## ordered In0.2Al0.8P0.8Sb0.2 [R3m]
DFT-HSE06 results
theoretical VBM–CBM gap: 0.95 eV

## Al6Ga3Hf2Zr [Fmmm], under biaxial strain of +1.6% in the (001) plane
DFT-HSE06 results
near-Fermi-level density of states (DOS, window half-width ≈ 0.4 eV): 0.247 states/eV per atom
total energy per atom referenced to zero strain: 7.909 meV/atom
direction-averaged in-plane stress σip (positive for tension): 4.375 GPa

## Ge8PbSi3 [P1]
DFT-r2SCAN results
directionally averaged hole effective mass (harmonic mean): 0.076 mₑ
largest normal-mode wavenumber at the simulation cell's Brillouin-zone center: 397.7 cm^-1
alloy formation enthalpy from the Imm2 parent compounds PbGe2 and SiGe2: 24.78 meV/atom

## Al3Mn5 [Im-3m]
DFT-HSE06 results
bulk elastic modulus: 78 GPa

## AuGe2Zr [P4/mmm]
TPSS results
volume: 17.9 Å³/atom

## Sn2GeSi [C2/m]
DFT-PBEsol results
ΔEf: 0.08 eV/atom

## AgKN2S6 [R3m]
PET-OMat-S (machine-learned potential) results
volume: 23.0 Å³/atom

## In3V2NiSe6 [P-62m]
DFT (LDA) results
remark: doubtful
ΔEf: -0.38 eV/atom

## MgAlB4 [Immm]
DFT-r2SCAN results
near-Fermi-level density of states (DOS, window half-width ≈ 0.2 eV): 0.120 states/eV per atom
intraband plasma frequency ωp (isotropic average): 6.972 eV
direction-averaged ρλ: 12.86 10⁻¹⁶ Ω m²

## AuHg2GaTe4 [I-42m]
MACE-MPA-0 (machine-learned potential) results
arithmetic mean of the Voigt and Reuss shear moduli: 12.75 GPa
Young's modulus E in the Hill approximation: 34.35 GPa
second-order elastic constant C11: 47.15 GPa
second-order elastic constant C12: 32.47 GPa
second-order elastic constant C13: 32.77 GPa
second-order elastic constant C33: 47.08 GPa

## ordered Mg0.2Cd0.4Zn0.4S [R3m]
DFT-HSE06 results
theoretical minimum direct band gap: 2.724 eV

## AgNiY2 [Amm2]
DFT-PBEsol results
aggregate shear-wave velocity VS: 1.919 km s⁻¹
Debye temperature (elastic): 231.1 K

## Hf2Te6Ti [P-3m1]
r2SCAN+D3(BJ) results
volume: 29.4 Å³/atom

## SSn6Te5 [P-3m1]
MACE-MPA-0 (machine-learned potential) results
lowest optical-branch frequency at the BZ center (negative for an imaginary mode): -38.95 cm^-1

## AsCaMoO6 [P312]
vdW-DF2 results
remark: doubtful
volume: 13.6 Å³/atom

## MgNiO2 [P4/mmm]
DFT (LDA) results
remark: doubtful: the run may have ended in a false, metastable or unconverged electronic or spin state
largest normal-mode wavenumber at the simulation cell's Brillouin-zone center: 568.3 cm^-1

## HfThCl8 [I-4m2]
DD-RSH-CAM results
theoretical minimum direct band gap: 5.881 eV

## ILaO4Y2 [P4/mmm], constrained to the LaSb2O4I lattice
DFT-HSE06 results
theoretical minimum direct band gap: 3.128 eV

## AsScSe3 [P2_1/m]
PET-OMAD-S (machine-learned potential) results
arithmetic mean of the Voigt and Reuss shear moduli: 19.57 GPa
Young's modulus E in the Hill approximation: 49.97 GPa
Poisson's ratio νH in the Hill approximation: 0.277
polycrystalline longitudinal sound velocity: 3.564 km s⁻¹
aggregate shear-wave velocity VS: 1.980 km s⁻¹
Debye temperature (elastic): 228.4 K

## TaSb4 [C2/c]
DFT-r2SCAN results
lowest optical-branch frequency at the BZ center (negative for an imaginary mode): 54.96 cm^-1

## half-Heusler RhSnTa, under biaxial strain of +3% in the (001) plane
PET-MAD-S 1.6 (machine-learned potential) results
total energy per atom referenced to zero strain: 28.46 meV/atom
direction-averaged in-plane stress σip (positive for tension): 7.716 GPa

## Mg2O3V [Immm]
DFT-PBEsol results
ΔEf: -2.39 eV/atom

## Cu2S4SiSr [I-42m]
DFT-r2SCAN results
lattice parameter a: 6.208 angstrom
length of lattice vector c: 8.194 angstrom
mass density: 3.902 g cm⁻³
⟨dNN⟩: 2.294 angstrom
smallest first-neighbour distance of sulfur: 2.126 angstrom
largest S–ligand distance in the first coordination shell: 2.382 angstrom
measured: Cu2S4SiSr (phase not stated): density = 3.825 g/cm³ (X-ray density, trigonal)

## ordered Cs0.5Rb0.5NaZr0.5Ti0.5O3 [Amm2]
HLE16 results
orientationally averaged electronic relative permittivity εr,∞: 2.918
direction-averaged n(0): 1.708